Computed values

bare GaN(10-10), ordered monolayer of the sulfonic acid C18H38O3S (R-SO3H → RSO3* + H*, R = octadecyl, H* on a surface anion), 4.06 molecules per nm², 2 per cell
functional: BEEF-vdW on rev-vdW-DF2 geometries
remark: not checked against measurements
SAM formation energy per molecule vs the unfunctionalized surface and gas-phase precursor (negative if exothermic): -4.24 eV